| compound | space group | system | lab value | functional | result |
|---|---|---|---|---|---|
| Zr₃Ge₃Si₆N₁₆ | P1 | - | - | PET-OMat-S+D3(BJ) (machine-learned potential) | shear modulus (Hill average) 71.42 GPa; Young's modulus (Hill average) 185.7 GPa; Poisson's ratio (Hill average) 0.300; longitudinal speed of sound in a polycrystal 7.677 km/s; transverse speed of sound in a polycrystal 4.105 km/s; elastic Debye temperature 590.2 K |
| Ag5Cl4Br | I4/mmm | - | - | PET-OMat-S (machine-learned potential) | shear modulus (Hill average) 7.98 GPa; Young's modulus (Hill average) 22.48 GPa; elastic constant C11 50.18 GPa; elastic constant C12 34.43 GPa; elastic constant C13 36.25 GPa; elastic constant C33 55.22 GPa |
| BeSeO4 | I-4 | on the lattice of BeSO4 | - | r2SCAN | shear modulus (Hill average) 31.01 GPa; Young's modulus (Hill average) 76.94 GPa; elastic constant C11 92.95 GPa; elastic constant C12 -0.29 GPa; elastic constant C13 49.44 GPa |
| AgTa2Sb3 | P-4m2 | - | - | PET-OMat-S (machine-learned potential) | shear modulus (Hill average) 57.90 GPa; Young's modulus (Hill average) 149.5 GPa; elastic constant C11 157.3 GPa; elastic constant C12 108.5 GPa; elastic constant C13 78.82 GPa; elastic constant C33 230.2 GPa |
| LiScS₂ (lithium scandium sulfide) | R3̄m | - | - | PET-OMat-S (machine-learned potential) | shear modulus (Hill average) 34.54 GPa; Young's modulus (Hill average) 85.49 GPa; elastic constant C11 126.8 GPa; elastic constant C12 32.99 GPa; elastic constant C13 23.94 GPa; elastic constant C33 84.84 GPa |
| Zn2HfSiO6 | R3 | - | - | SevenNet-l3i5+D3(BJ) (machine-learned potential) | shear modulus (Hill average) 97.67 GPa; Young's modulus (Hill average) 254.9 GPa; elastic constant C11 390.3 GPa; elastic constant C12 175.4 GPa; elastic constant C13 145.5 GPa; elastic constant C33 281.6 GPa |
| rock-salt GaN | - | - | GaN (P63mc): Young's modulus 290 GPa; GaN (wurtzite, P63mc): shear modulus 121 GPa (single crystal, indentation) | PBE | shear modulus (Hill average) 139.4 GPa; Young's modulus (Hill average) 341.8 GPa; elastic constant C11 313.2 GPa; elastic constant C12 155.1 GPa; elastic constant C44 203.8 GPa |
| LiSrN (lithium strontium nitride) | P4₂/mmc | - | - | PBEsol | shear modulus (Hill average) 30.57 GPa; Young's modulus (Hill average) 78.23 GPa; elastic constant C11 116.6 GPa; elastic constant C12 25.45 GPa; elastic constant C13 33.35 GPa |